Ga₂AlAsSb₂ (P3m1, no. 156) was studied in r2SCAN meta-GGA, where its calculated energy gap equals 0.00 eV.
Within DFT (PBEsol), AlAsO₄ (P3₂21, no. 154) is found to have a lowest optical phonon frequency at Γ (imaginary shown as negative) of 46.98 cm^-1, a mean electronic dielectric constant ε_∞ of 2.750, a direction-averaged n(0) of 1.658 and a birefringence (n_e − n_o) of 0.016. Measurements on it find a refractive index of 1.596 (trigonal, at 589.6 nm).